DFT results

Task: estimate the DFT (r2SCAN) result for P in fcc Rh: grain-boundary diffusion, Σ9 (221)[11̄0] symmetric tilt (remark: this method missed its lab check).
Answer: energy barrier for migration along [11̄0] of the pair formed by P on a Rh site and a Rh vacancy 0.61 eV, energy barrier for migration along [114̄] of the pair formed by P on a Rh site and a Rh vacancy 1.37 eV and diffusion barrier of the P interstitial or interstitialcy along [11̄0] 0.77 eV